First-principles data

compound, space group, system, method, remark, result
reaction Ru(CO)5(g) + 5/2 O2(g) → Ru(s) + 5 CO2(g), -, -, CCSD(T) with measured sublimation enthalpies, -, reaction enthalpy at 298 K -12.69 eV
a free-standing (001) film of 6 cation layers cut from antipolar orthorhombic (Pbca) HfO2, -, "indexed on a 10.0 × 5.2 × 5.0 Å cell, in-plane lattice relaxed, with areas as cut, bare", r2SCAN+rVV10, not checked against measurements, "effective coordination number in cation layer 1 (counted from the surface, mean of both faces) 5.5; effective coordination number in cation layer 2 (counted from the surface, mean of both faces) 6.7; effective coordination number in cation layer 3 (counted from the surface, mean of both faces) 6.8"
reaction GeF2Br2(g) → GeFBr2(g) + F(g), -, -, ωB97M-V//ωB97X-D3(BJ), not checked against measurements, bond dissociation energy at 0 K 5.03 eV
an O vacancy holding one H in amorphous In-Ga-Zn oxide (In:Ga:Zn = 2:3:1), -, "charge -1, with H bonded to Zn at 1.82 Å, In at 2.05 Å, and 2.47 Å from the nearest O", r2SCAN, a learned potential made the glass; this method's wavenumbers just missed their lab check, highest harmonic wavenumber of H 1156 cm-1; Bader charge of H -0.49 e
gas-phase reaction PBr → P + Br, -, -, PBE0-D3(BJ), -, P-Br distance to the leaving ligand in the reactant 2.171 Å; total Wiberg-Mayer bond order to the leaving ligand 1.27; relaxed force constant of the bond that breaks 256 N/m; Bader charge on the leaving ligand in the reactant -0.39 e; electronic dissociation energy to unrelaxed fragments 297 kJ/mol
a free-standing (-101) film of 8 cation layers cut from monoclinic (P21/c) Hf0.5Zr0.5O2, -, "Hf and Zr in alternate planes, in-plane lattice relaxed, with areas as cut, bare", r2SCAN+rVV10, not checked against measurements, lower principal in-plane strain from the bulk's lattice (positive if tensile) -1.24 %; higher principal in-plane strain from the bulk's lattice (positive if tensile) 1.83 %; energy gained by relaxing the in-plane lattice 11.9 meV per cation
amorphous indium gallium oxide with an atomic In:Ga ratio of 1:5, -, "Ga atom (neighbours O at 1.92, 1.98, 1.99 and 2.02 Å; H at 1.61 Å; nearest metal Ga at 2.90 Å; 1.61 Å from the defect) at an O vacancy holding one H (charge -1; as H on metal; the missing O was bonded to 3 Ga; nearest metals Ga at 1.9 Å, Ga at 2.0 Å, Ga at 2.6 Å, Ga at 3.2 Å and Ga at 3.4 Å)", HSE06 ΔSCF on r2SCAN geometries, "not checked against measurements; a learned potential made the glass; metals trap two of the electrons, and in HSE06 such forms are almost never as stable as charge +1; without the cell's charged background, about 0.2 eV higher per unit of positive charge", core-level Ga 2p binding-energy shift (relative to its element's mean in the defect-free film) -0.29 eV
an isolated pair of neutral Ti and Os atoms, -, "lowest electronic state found, relative to the separate atoms", scalar-relativistic PBE0, "not checked against measurements; lacks spin-orbit coupling, which matters here", interaction energy (1.6 Å apart) -1.509 eV; interaction energy (1.8 Å apart) -4.143 eV
reaction GeOCl2(g) → GeOCl(g) + Cl(g), -, -, ωB97M-V//ωB97X-D3(BJ), not checked against measurements, bond dissociation energy at 0 K 3.28 eV
Hf2Au, "I4/mmm, #139", r2SCAN structure, PBEsol + Boltzmann transport with a constant mean free path, not checked against measurements, "transverse orbital magnetoresistance Δρ/ρ (averaged over three axes, with field times mean free path at 100 T nm) 0.69 %; transverse orbital magnetoresistance Δρ/ρ (averaged over three axes, with field times mean free path at 1000 T nm) 26 %; longitudinal orbital magnetoresistance Δρ/ρ (averaged over three axes, with field times mean free path at 100 T nm) 0.56 %; longitudinal orbital magnetoresistance Δρ/ρ (averaged over three axes, with field times mean free path at 1000 T nm) 16 %"
wurtzite GaN doped with Zn on 6.25% of cation sites and charge-compensated by vacancies on 2.08% of the N sites, -, "stress-free, one quasi-random Ga45Zn3N47 cell, single domain", HSE06, the same calculation in r2SCAN+rVV10 missed its lab check, "piezoelectric constant d33 2.8 pm/V; piezoelectric constant d31 -1.4 pm/V; piezoelectric constant d15 -3.2 pm/V; piezoelectric constant d33,f of a clamped film (along c) 2.11 pm/V"
tetragonal BaTiO3, -, "Ge at the Ba position (Ge_Ba), with the pure elements as reservoirs", rev-vdW-DF2 with HSE06 band edges, the perfect host is probably unstable at 0 K; not checked against measurements, formation energy with Fermi level in mid gap 4.83 eV; most stable charge with Fermi level in mid gap 0.00 e
adsorbate-free Mo (110) facet, -, "O atom (bonded to C, and to Mo of the surface) of intact adsorbed RuCpEt(CO)2, coverage 0.89 per nm²", PBEsol ΔSCF on r2SCAN+rVV10 geometries, not checked against measurements, "core-level O 1s binding-energy shift (relative to O bonded to C in gaseous RuCpEt(CO)2, after adding the adsorbate-free surface's work function) -3.02 eV"
TiO2 in the rutile structure with Al on 2 of the Ti sites and 1 O site left vacant in 12 formula units, -, "lowest arrangement found, stress-free, space group Pm", r2SCAN+rVV10, not checked against measurements, mean bond length of Ti 1.943 Å; shortest bond of Ti 1.827 Å; effective coordination number of Ti 5.7; largest displacement of Ti from its ideal site 0.45 Å; mean bond length of Al 1.847 Å; shortest bond of Al 1.791 Å
H-terminated Ge(110) (apart from the reaction site), -, "band of the Ge-Si stretch of SiH2 bonded to C and Ge (one mode per cell) at the reacting site after the step SiH3CH3(g) → SiH2CH3* + H* (at two bonded surface atoms (bare Ge and bare Ge)), 1.4 nm² cell", r2SCAN+rVV10, the product may have lower forms, harmonic wavenumber 338 cm-1; harmonic wavenumber with D in place of H 324 cm-1
*AlH2(CH3) → *AlH(CH3) + *H on theta-CuAl2(001) (Al-terminated), -, -, rev-vdW-DF2, this method puts whole depositions too far uphill, reaction energy (each species adsorbed separately) 0.21 eV
"SiClCH3/δ-Ni2Si(100) (Ni-terminated, axes b < a < c)", -, -, rev-vdW-DF2, "some starts fell apart, so it may be short-lived", net Bader charge on the adsorbate 0.18 e; work function change on adsorption (one adsorbate per 1.05 nm²) -0.15 eV; highest harmonic wavenumber of the adsorbate 3030 cm-1
H at an interstitial site in amorphous Ga-Zn oxide (Ga:Zn = 2:1 at. ratio), -, "168-atom sample no. 6, Fermi level at the conduction band minimum, against ½H2", HSE06 (relaxed in HSE06), "a learned potential made the glass; the activation energy is too high, to judge by measurements; the highest saddle's energy is only estimated", lowest formation energy plus long-range migration barrier (charge +1) 1.18 eV
CoSi, "P2_13, #198", "suspended (100)-oriented film, 0.22 nm in thickness,, 4 atomic layers, both faces Co/Si-terminated and cut 0.87 Å above the next Co/Si layer, 300 K, current along the more conductive in-plane <100> axis", PBEsol on rescaled r2SCAN geometries, not checked against measurements; the relaxation wasn't fully converged; functionals differ widely on its moments, ballistic conductance per width (Fermi level shifted by -0.2 eV) 2.49 G₀/nm; ballistic conductance per width (Fermi level shifted by -0.1 eV) 2.32 G₀/nm; ballistic conductance per width (Fermi level shifted by +0.1 eV) 3.16 G₀/nm; ballistic conductance per width (Fermi level shifted by +0.2 eV) 2.77 G₀/nm
the gas-phase dissociation SiHClI2⁺ (rearranged) → SiHClI⁺ + I, -, -, ωB97M-V//ωB97X-D3(BJ), not checked against measurements, dissociation energy at 0 K 1.14 eV
"fragmentation of surface-bound SiHOCH(CH3)2 into surface-bound CH3CH(CH3)O and SiH on the Si-terminated (021) plane of C49-type TiSi2 (a shortest, b longest)", -, -, rev-vdW-DF2, not checked against measurements; the surface itself rearranges, reaction energy (each species adsorbed separately) -0.85 eV
"reaction intermediate of HfF4 + BH3 → HfHF3 + BH2F (ligand exchange, gas phase)", -, "singlet, with both the old and the new bonds", ωB97X-D3(BJ), -, entropy at 298 K and 1 bar relative to the separated reactants -132.5 J/(mol K); Hf-B distance (additional bond between the two reactants) 2.39 Å; Hf-B Mayer bond order (additional bond between the two reactants) 0.32; Hf-H distance (additional bond between the two reactants) 2.22 Å; Hf-H Mayer bond order (additional bond between the two reactants) 0.23; total Hirshfeld charge on the first reactant's atoms 0.06 e
ion-pair production in the gas phase (e + RhOF2 → RhOF⁺ + F⁻ + e), -, -, B2GP-PLYP-D3(BJ)//ωB97X-D3(BJ), not checked against measurements; spin-contaminated, thermochemical threshold energy at 0 K 10.50 eV
α-quartz SiO2, -, "B at the Si position neighboring Mg at the Si position (B_Si–Mg_Si), charge 0, C1 symmetry", RPBE at r2SCAN's lattice, -, mean distance from B to 3 O neighbours (for the defect's B) 1.378 Å; bond length O-O (at the defect) 1.360 Å